First-principles data

Formula, Case, Functional, Remark, Change in adsorption energy from the clean surface (positive if weaker) [eV]
MoH2Cp2 adsorbed on Mo(110) precovered with 10.3 CO per nm², periodic surface cell of 1.75 square nanometres, RPBE//rev-vdW-DF2, "the same calculation in rev-vdW-DF2 missed its lab check on clean surfaces; an adsorbate's ring lies on the surface, and has nearly left its metal; an adsorbed state may be short-lived; it may split as it lands", 4.70
atomic H adsorbed on Ru(0001) precovered with 1.3 cod per nm², "1.59 nm² cell, cod: 1,5-cyclooctadiene", r²SCAN+rVV10//rev-vdW-DF2, the same calculation in rev-vdW-DF2 missed its lab check on clean surfaces; the clean surface's cell may differ in width, 0.01
RhCl(PF₃)₂(ads) on O-precovered Rh(111) with an O areal density of 10.2 × 10^14 cm⁻², periodic surface cell of 1.57 square nanometres, optB88-vdW//rev-vdW-DF2, the same calculation in rev-vdW-DF2 missed its lab check on clean surfaces; it may split as it lands, 0.98
"atomically adsorbed hydrogen on O-covered RuAl(100) (Al-terminated, initial O coverage 22.3 per nm²)", periodic surface cell of 1.07 square nanometres, optB88-vdW//rev-vdW-DF2, the same calculation in rev-vdW-DF2 missed its lab check on clean surfaces; the surface itself rearranges; may include a further rebuilding of the surface; the clean surface was searched harder than the layer, 0.29
IrCl(CO)3 adsorbed on Ir(111) precovered with 15.5 Zn per nm², 1.03 nm² cell, optB88-vdW//rev-vdW-DF2, the same calculation in rev-vdW-DF2 missed its lab check on clean surfaces; it may split as it lands; it binds differently on the clean surface, 1.80
Co(iPr-dad)2 adsorbed on Co/Si-terminated CoSi(100) precovered with 10.2 H per nm², "1.56 nm² cell, iPr-dad: 1,4-diisopropyl-1,4-diazabutadiene", r²SCAN+rVV10//rev-vdW-DF2, the same calculation in rev-vdW-DF2 missed its lab check on clean surfaces; the energy of spin polarization is rev-vdW-DF2's; the slab's lower magnetic state isn't used; it binds differently on the clean surface, 1.18